DFT results

With r2SCAN+rVV10, we obtain for isolated Y atom on a suspended pristine 1T-PtS2 monolayer (remark: this method missed its lab check; at its deepest site the atom has taken the place of one Pt, which it pushed off) a binding energy (at its deepest site, against the free atom, positive if bound) of 6.27 eV and an energy relative to bulk Y (at its deepest site) of -1.94 eV.
Calculations on the W-F pair (W on Mo's site and F off-centre on a vacant Mo site) in Mo (space group Im-3m) (108-site supercell) with PBEsol on rescaled r2SCAN geometries (remark: the same calculation in r2SCAN missed its lab check on indium's pairs in Cu and Ag; may include binding to the vacancy beside F) yield a binding energy (of the most stable configuration found, positive if they attract) of 0.008 eV.
Calculations on the substitutional Mo-Ti pair (both on Cu sites) in Cu (space group Fm-3m) (3.60 Å pair in a 108-site cell, parent sites 3.57 Å apart, 4 host atoms common to both first shells) with PBEsol on rescaled r2SCAN geometries (remark: the same calculation in r2SCAN missed its lab check on indium's pairs in Cu and Ag; the interaction reaches far, so further shells and periodic images may matter) yield a binding energy (positive if they attract) of 0.107 eV.
With HSE06+rVV10 on r2SCAN+rVV10 geometries, we obtain for one Nb atom on free-standing monolayer 1H-MoS2 with O substituting both S atoms of one column (remark: the same calculation in r2SCAN+rVV10 missed its lab check; a lower state that displaces an atom of the sheet isn't counted) a binding energy (at its deepest site, against the free atom, positive if bound) of 3.48 eV and an energy relative to an adatom on the pristine sheet (at its deepest site) of -0.79 eV.